Q: What does DFT-HSE06 give for Al₅N₂As₂Sb (R3m) (remark: doubtful: it includes the strain energy of another functional's geometry)?
A: The energy of formation is -0.36 eV per atom.

Task: estimate the DFT-r2SCAN result for Ta4Mo3Pt (Pmmm).
Answer: energy of formation -0.33 eV per atom

Q: What does rSCAN give for tetragonal lanthanum orthovanadate (I4₁/amd) (remark: doubtful: it includes the strain energy of another functional's geometry)?
A: The energy of formation is -3.34 eV per atom.

Experimentally, AuCu (phase not stated) has a formation enthalpy of -4.46 kcal/mol (298.15 K).
Q: What does SevenNet-l3i5 (machine-learned potential) give for AuCu (I4₁/amd)?
A: The energy of formation is -0.02 eV per atom.

Q: What does WC give for Cd2GeSiAs4 (I-4) (remark: doubtful: it includes the strain energy of another functional's geometry)?
A: The energy of formation is -0.07 eV per atom.

Task: estimate the DFT (LDA) result for B2CSe (I-42d).
Answer: energy of formation 0.04 eV per atom

Q: What does DFT-r2SCAN give for YSc₂InN₄ (I4/mmm)?
A: The energy of formation is -1.52 eV per atom.

Q: What does DFT-r2SCAN give for LiTe₂S (Cm)?
A: The energy of formation is -0.36 eV per atom.

Task: estimate the MACE-MPA-0 (machine-learned potential) result for MgZn₂Te₃ (P3̄m1).
Answer: energy of formation -0.39 eV per atom

Q: What does r2SCAN+SOC give for Ta₃Nb₃Cd₃Ag (Amm2)?
A: The energy of formation is 0.13 eV per atom.

Task: estimate the DFT (LDA) result for Rh₃Ag (Cmmm).
Answer: energy of formation 0.25 eV per atom

Task: estimate the DFT-PBEsol result for BaAuGaGe₂ (I4̄m2).
Answer: energy of formation -0.50 eV per atom

Q: What does DFT-r2SCAN give for Cd₃HgZn₃Se₇ (R3m)?
A: The energy of formation is -0.70 eV per atom.

Q: What does DFT (LDA) give for MgCu₄Zn₂Ga (P4/mmm) (remark: doubtful: it includes the strain energy of another functional's geometry)?
A: The energy of formation is -0.10 eV per atom.

Task: estimate the mBEEF result for ordered Hg₀.₄Cd₀.₆S₀.₈Se₀.₂ (R3m) (remark: doubtful: it includes the strain energy of another functional's geometry).
Answer: energy of formation -0.51 eV per atom

Task: estimate the r2SCAN-L result for FrPtF₆ (R3̄m).
Answer: energy of formation -1.81 eV per atom